DFT results

At the HSE06 on r²SCAN geometries level, an O atom (bonded to 1 In, 2 Ga and 1 Zn; 3.92 Å from the defect) at an O vacancy holding one H (charge +1; as H on metal; the missing O was bonded to 2 In and 1 Zn; nearest metals In at 2.1 Å, In at 2.1 Å, Zn at 2.7 Å, Zn at 3.6 Å and Zn at 3.6 Å) in low-density amorphous structure of InGaZnO₄ at 5.53 grams per cubic centimetre (remark: such values missed their lab check; a learned potential made the glass) shows a quadrupole coupling C_Q of ¹⁷O of 4.19 MHz.

According to LAK on r²SCAN geometries, an O atom (bonded to 1 In and 2 Ga; 1.83 Å from the defect) at interstitial H (charge -1; as a hydroxyl; nearest metals In at 2.7 Å, In at 2.7 Å, In at 2.7 Å, Ga at 2.8 Å and In at 3.2 Å) in amorphous In-Ga oxide (In:Ga = 3:1) (remark: such values missed their lab check; a learned potential made the glass; metals trap two of the electrons, and in HSE06 such forms are almost never as stable as charge +1; includes a lasting rearrangement of the glass) has a quadrupole coupling C_Q of ¹⁷O of 3.90 MHz.